When BCo in I4_1/amd is calculated with r²SCAN, the ρ_calc is 7.55 g cm⁻³, the formation energy with respect to competing phases is 36 meV/atom, the atomisation energy per atom is 5.71 eV atom⁻¹ and the density of states at the Fermi level is 0.38 per eV per atom. Measurements on BCo (Pnma) find a density of 7.25 g/cm³ (single crystal, 291 K, specific gravity). We ran r²SCAN on Cs2KFeF6 in Fm-3m and found that its ρ_calc is 4.27 g cm⁻³, its formation energy with respect to competing phases is -46 meV/atom and its atomisation energy per atom is 4.18 eV atom⁻¹. We ran r²SCAN on CuN2P in R-3m and found that its ρ_calc is 5.66 g cm⁻³ and its formation energy with respect to competing phases is 183 meV/atom. When half-Heusler HfRhSb is calculated with GGA-PBE, the ρ_calc is 10.69 g cm⁻³, the formation energy with respect to competing phases is -265 meV/atom and the atomisation energy per atom is 5.86 eV atom⁻¹. We ran GGA-PBE on KBBr4 in Ama2 and found that its ρ_calc is 2.96 g cm⁻³, its formation energy with respect to competing phases is -15 meV/atom and its atomisation energy per atom is 3.06 eV atom⁻¹. When BGaW in Cmcm is calculated with r²SCAN, the ρ_calc is 12.62 g cm⁻³, the formation energy with respect to competing phases is 113 meV/atom, the atomisation energy per atom is 5.81 eV atom⁻¹ and the density of states at the Fermi level is 0.19 per eV per atom. We ran r²SCAN on BiCs2F6Rb in R3 and found that its ρ_calc is 4.58 g cm⁻³ and its atomisation energy per atom is 3.79 eV atom⁻¹. When Ir2Ni in P4/mmm is calculated with r²SCAN, the ρ_calc is 18.85 g cm⁻³, the atomisation energy per atom is 6.26 eV atom⁻¹ and the density of states at the Fermi level is 1.03 per eV per atom. When FeMn2O6W in P1 is calculated with r2SCAN+U, the ρ_calc is 6.49 g cm⁻³ and the formation energy with respect to competing phases is 28 meV/atom. We ran r²SCAN on Au2In2Sn in P6_3/mmc and found that its ρ_calc is 10.54 g cm⁻³, its formation energy with respect to competing phases is 9 meV/atom, its atomisation energy per atom is 3.21 eV atom⁻¹ and its density of states at the Fermi level is 0.35 per eV per atom. When Nb4O9I2 in C2/m is calculated with r2SCAN+rVV10, the ρ_calc is 5.06 g cm⁻³, the formation energy with respect to competing phases is 30 meV/atom and the atomisation energy per atom is 6.24 eV atom⁻¹. When LaVO3 in Pnma is calculated with r2SCAN+U, the ρ_calc is 6.49 g cm⁻³ and the formation energy with respect to competing phases is -61 meV/atom. When BiKLi2 in P6_3/mmc is calculated with r2SCAN+rVV10, the ρ_calc is 3.68 g cm⁻³, the formation energy with respect to competing phases is 27 meV/atom and the atomisation energy per atom is 2.25 eV atom⁻¹. When Pt2SiY in Cmcm is calculated with r²SCAN, the ρ_calc is 12.16 g cm⁻³, the formation energy with respect to competing phases is 18 meV/atom, the atomisation energy per atom is 6.26 eV atom⁻¹ and the density of states at the Fermi level is 0.29 per eV per atom. When PbZnTeO6 in P42nm is calculated with r2SCAN+rVV10, the ρ_calc is 7.66 g cm⁻³ and the atomisation energy per atom is 3.95 eV atom⁻¹. We ran r²SCAN on Mn2Fe2Se5 in P-4 and found that its ρ_calc is 4.40 g cm⁻³, its formation energy with respect to competing phases is 35 meV/atom and its atomisation energy per atom is 3.76 eV atom⁻¹.